DFT results

Si2N2O (Cmc21), N on O's site next to N on O's site, charge +1, spin 1/2, about Cs symmetry by DD-PBE0 on HSE06 geometries -> net spin on all the N atoms 0.97 electrons, net spin on all the O atoms 0.01 electrons, net spin on all the Si atoms 0.03 electrons
rutile SnO2, N-on-O substitution paired with a N-on-O substitution, charge 0, spin 1, approx. C2h by r2SCAN on HSE06 geometries -> net spin on all the N atoms 1.84 electrons, net spin on all the O atoms 0.20 electrons, net spin on all the Sn atoms -0.04 electrons